Relaxed structures from a DFT study of F on S's site in Zn4SeS3 (P-43m)

They can include metastable forms and reference structures, such as a clean host or a free molecule. Learned potentials proposed many of the starting structures, and made any amorphous part.

A periodic cell (FS17Se6Zn24, charge -1), relaxed in HSE06 with forces of up to 0.12 eV/Å left:
48
Lattice="-5.4591 -5.4591 5.4591 -5.4591 5.4591 5.4591 -5.4591 0 -10.9182" pbc="T T T"
Zn -6.953 1.851 -7.337
Zn -9.589 4.114 -6.787
Se -5.537 0.198 -5.699
S -8.109 -2.718 -5.526
S -8.29 2.699 -5.459
Se -10.972 -5.37 -5.356
Se -11.068 -0.212 -5.244
Zn -6.79 -1.286 -4.211
Zn -9.315 -4.092 -4.11
Zn -9.595 1.339 -4.106
Zn -4.086 1.342 -4.146
Zn -12.396 -1.866 -3.602
F -9.755 -2.737 -2.754
S -2.758 -0.027 -2.755
S -8.111 0.054 -2.797
S -10.928 2.727 -2.753
Zn -12.316 1.361 -1.473
Zn -6.828 -4.063 -1.445
Zn -9.283 -1.378 -1.412
Zn -4.079 -1.427 -1.417
Zn -6.842 1.448 -1.432
Zn -9.562 4.108 -1.422
Se -10.888 -0.094 -0.108
S -8.113 -2.763 0.026
Se -5.499 -0.013 -0.028
S -8.216 2.742 -0.031
Zn -12.32 -1.492 1.311
Zn -9.537 1.358 1.338
Zn -6.844 -1.405 1.434
Zn -4.097 1.377 1.403
Zn -6.862 4.014 1.419
Zn -1.47 -1.377 1.458
S -10.926 2.748 2.637
S -10.889 -2.743 2.671
S -13.557 -0.071 2.702
S -8.2 0.005 2.723
S -5.497 -2.748 2.767
S -2.842 -0.039 2.767
S -5.499 2.688 2.801
Zn -9.535 -1.407 4.039
Zn -6.936 -4.053 4.08
Zn -4.143 -1.389 4.141
Zn -6.841 1.289 4.177
S -8.28 -2.747 5.434
Se -10.935 -0.017 5.457
S -8.204 2.722 5.466
Zn -9.549 1.404 6.876
S -8.274 0.009 8.207

A periodic cell (FS17Se6Zn24, net moment 1 μB), relaxed in HSE06 with forces of up to 0.10 eV/Å left:
48
Lattice="-5.4591 -5.4591 5.4591 -5.4591 5.4591 5.4591 -5.4591 0 -10.9182" pbc="T T T"
Zn -6.999 1.63 -7.105
Se -5.503 0.168 -5.661
S -8.122 -2.709 -5.503
S -8.261 2.735 -5.457
Se -10.955 -5.36 -5.36
Se -11.024 -0.167 -5.299
Zn -6.775 -1.313 -4.181
Zn -9.353 -4.046 -4.074
Zn -9.568 1.35 -4.086
Zn -12.444 -1.66 -3.805
F -10.136 -2.712 -2.778
S -8.123 0.02 -2.799
S -2.745 -0.015 -2.76
S -10.919 2.727 -2.749
Zn -9.34 -1.416 -1.455
Zn -4.059 -1.422 -1.422
Zn -12.292 1.377 -1.432
Zn -6.851 1.428 -1.43
Zn -9.531 4.094 -1.433
Se -10.874 -0.09 -0.103
S -8.131 -2.761 -0.014
Se -5.493 -0.02 -0.038
S -8.205 2.741 -0.035
Zn -9.527 -4.081 1.335
Zn -12.297 -1.44 1.346
Zn -9.513 1.357 1.34
Zn -6.849 -1.416 1.406
Zn -1.436 -1.392 1.428
Zn -4.131 1.379 1.398
Zn -6.863 4.023 1.409
S -10.899 2.74 2.641
S -5.475 -2.751 2.745
S -10.895 -2.74 2.688
S -13.573 -0.027 2.71
S -8.191 -0.018 2.719
S -2.816 -0.025 2.73
S -5.492 2.7 2.795
Zn -9.523 -1.409 4.047
Zn -12.255 1.401 4.023
Zn -6.901 -4.063 4.056
Zn -4.117 -1.407 4.111
Zn -6.858 1.309 4.137
Zn -4.144 4.111 4.128
S -8.248 -2.769 5.46
Se -10.917 -0.019 5.461
S -8.191 2.722 5.464
Zn -9.527 1.396 6.863
S -8.242 -0.005 8.235

A periodic cell (FS17Se6Zn24, charge +1), relaxed in DD-RSH-CAM:
48
Lattice="-5.4591 -5.4591 5.4591 -5.4591 5.4591 5.4591 -5.4591 0 -10.9182" pbc="T T T"
Zn -7.128 1.16 -6.623
S -8.155 -2.714 -5.464
Se -10.885 -0.022 -5.459
Se -5.389 0.024 -5.506
Se -10.906 -5.37 -5.369
S -8.225 2.763 -5.446
Zn -6.779 -1.4 -4.087
Zn -9.452 -3.982 -3.993
Zn -9.532 1.401 -4.02
F -10.344 -2.733 -2.755
S -8.157 -0.024 -2.783
S -5.465 2.705 -2.751
S -13.678 0.01 -2.685
S -2.723 -0.011 -2.736
S -10.926 2.731 -2.728
Zn -9.451 -1.492 -1.506
Zn -4.048 -1.428 -1.421
Zn -12.288 1.394 -1.382
Zn -6.853 1.371 -1.411
Zn -9.475 4.042 -1.446
Se -10.878 -0.101 -0.112
S -8.16 -2.761 -0.04
Se -5.444 -0.019 -0.019
S -8.186 2.707 -0.026
Zn -9.512 1.332 1.335
Zn -9.48 -4.039 1.401
Zn -12.276 -1.392 1.383
Zn -6.867 -1.4 1.364
Zn -4.121 1.412 1.41
Zn -6.875 4.051 1.376
S -5.486 -2.738 2.712
S -13.609 0 2.713
S -8.183 -0.023 2.72
S -2.768 -0.021 2.697
S -10.879 2.69 2.683
S -5.481 2.748 2.749
Zn -6.848 -4.085 4.047
Zn -4.074 -1.466 4.038
Zn -9.539 -1.417 4.019
Zn -12.261 1.377 4.049
Zn -6.863 1.384 4.049
Zn -4.134 4.096 4.097
S -8.216 -2.771 5.445
Se -10.891 -0.026 5.463
S -8.174 2.718 5.461
Zn -7.132 -1.17 6.626
Zn -6.844 4.052 6.842
Zn -9.535 1.418 6.853

A periodic cell (FS17Se6Zn24, charge -1), relaxed in DD-RSH-CAM:
48
Lattice="-5.4591 -5.4591 5.4591 -5.4591 5.4591 5.4591 -5.4591 0 -10.9182" pbc="T T T"
Zn -6.91 1.833 -7.32
Zn -9.59 4.112 -6.785
Se -5.545 0.205 -5.713
S -8.11 -2.718 -5.52
S -8.287 2.691 -5.465
Se -10.971 -5.371 -5.345
Se -11.069 -0.23 -5.234
Zn -6.79 -1.282 -4.214
Zn -9.344 -4.065 -4.084
Zn -9.597 1.34 -4.103
Zn -4.084 1.341 -4.148
Zn -12.363 -1.857 -3.617
F -9.741 -2.74 -2.752
S -2.753 -0.021 -2.755
S -8.117 0.052 -2.799
S -10.928 2.732 -2.746
Zn -6.834 -4.062 -1.452
Zn -12.322 1.358 -1.475
Zn -9.309 -1.407 -1.44
Zn -4.08 -1.423 -1.422
Zn -6.842 1.442 -1.428
Zn -9.555 4.11 -1.424
Se -10.895 -0.107 -0.125
S -8.114 -2.763 0.025
Se -5.487 -0.008 -0.02
S -8.216 2.741 -0.03
Zn -12.323 -1.498 1.305
Zn -9.546 1.351 1.327
Zn -6.851 -1.394 1.432
Zn -4.087 1.383 1.414
Zn -6.859 4.015 1.419
Zn -1.474 -1.379 1.462
S -10.927 2.747 2.632
S -10.89 -2.745 2.671
S -13.563 -0.071 2.691
S -8.203 0.02 2.727
S -5.505 -2.745 2.762
S -2.834 -0.037 2.779
S -5.501 2.69 2.805
Zn -9.538 -1.4 4.038
Zn -6.936 -4.052 4.087
Zn -4.14 -1.4 4.139
Zn -6.836 1.289 4.186
S -8.278 -2.736 5.439
Se -10.935 -0.009 5.458
S -8.21 2.726 5.463
Zn -9.548 1.405 6.878
S -8.273 -0.002 8.205

A periodic cell (FS17Se6Zn24, net moment 1 μB), relaxed in DD-RSH-CAM with forces of up to 0.21 eV/Å left:
48
Lattice="-5.4591 -5.4591 5.4591 -5.4591 5.4591 5.4591 -5.4591 0 -10.9182" pbc="T T T"
Zn -6.982 1.64 -7.116
Se -5.51 0.179 -5.673
S -8.123 -2.71 -5.499
S -8.258 2.727 -5.461
Se -10.957 -5.355 -5.352
Se -11.032 -0.18 -5.287
Zn -6.772 -1.307 -4.187
Zn -9.366 -4.032 -4.062
Zn -9.57 1.347 -4.089
Zn -12.426 -1.67 -3.794
F -10.141 -2.711 -2.778
S -8.126 0.017 -2.8
S -2.746 -0.014 -2.76
S -10.917 2.727 -2.75
Zn -9.352 -1.428 -1.468
Zn -4.059 -1.424 -1.423
Zn -12.293 1.378 -1.434
Zn -6.853 1.429 -1.431
Zn -9.533 4.097 -1.434
Se -10.876 -0.098 -0.11
S -8.135 -2.762 -0.018
Se -5.493 -0.019 -0.038
S -8.209 2.742 -0.035
Zn -9.53 -4.083 1.332
Zn -12.301 -1.443 1.345
Zn -9.517 1.353 1.335
Zn -6.852 -1.418 1.405
Zn -1.438 -1.391 1.433
Zn -4.127 1.381 1.401
Zn -6.863 4.02 1.411
S -10.901 2.742 2.635
S -5.474 -2.75 2.745
S -10.894 -2.739 2.688
S -13.575 -0.023 2.707
S -8.19 -0.013 2.718
S -2.813 -0.022 2.741
S -5.491 2.699 2.801
Zn -9.52 -1.408 4.047
Zn -12.254 1.402 4.021
Zn -6.902 -4.062 4.058
Zn -4.118 -1.407 4.115
Zn -6.853 1.303 4.143
Zn -4.142 4.113 4.131
S -8.241 -2.761 5.464
Se -10.917 -0.02 5.463
S -8.187 2.722 5.462
Zn -9.523 1.397 6.863
S -8.237 -0.009 8.228

A periodic cell (FS17Se6Zn24, atomic moments summing to 0.5 μB), relaxed in r2SCAN:
48
Lattice="-5.4591 -5.4591 5.4591 -5.4591 5.4591 5.4591 -5.4591 0 -10.9182" pbc="T T T"
Zn -6.845 -1.364 -9.486
Zn -9.544 -1.449 -6.814
Zn -7.036 1.411 -6.838
Zn -9.597 4.144 -6.745
Se -5.428 0.101 -5.561
S -8.116 -2.717 -5.465
Se -10.962 -0.095 -5.36
S -8.261 2.747 -5.41
Se -10.879 -5.298 -5.271
Zn -6.772 -1.35 -4.129
Zn -9.547 1.372 -4.019
Zn -9.378 -3.832 -3.816
S -8.129 -0.008 -2.778
F -11.741 -2.729 -2.695
S -2.713 -0.018 -2.707
S -10.921 2.727 -2.709
S -5.442 2.713 -2.749
Zn -9.375 -1.652 -1.634
Zn -4.048 -1.432 -1.406
Zn -12.275 1.351 -1.378
Zn -6.851 1.4 -1.408
Zn -9.488 4.066 -1.423
Se -10.812 -0.16 -0.153
S -8.124 -2.781 0.006
Se -5.465 -0.021 -0.007
S -8.185 2.719 -0.007
Zn -9.515 1.316 1.334
Zn -9.482 -4.069 1.404
Zn -12.267 -1.405 1.35
Zn -6.85 -1.416 1.409
Zn -4.112 1.387 1.438
Zn -6.857 4.034 1.418
S -13.565 -0.027 2.738
S -8.183 -0.026 2.735
S -10.883 2.707 2.672
S -5.482 -2.749 2.766
S -2.801 -0.033 2.755
S -5.47 2.739 2.808
Zn -6.858 -4.081 4.117
Zn -9.527 -1.419 4.054
Zn -12.245 1.377 4.062
Zn -6.857 1.355 4.105
S -8.25 -2.765 5.472
Se -10.883 -0.021 5.494
S -8.161 2.736 5.486
Zn -7.044 -1.415 6.904
Zn -9.52 1.43 6.882
S -8.253 0.023 8.249
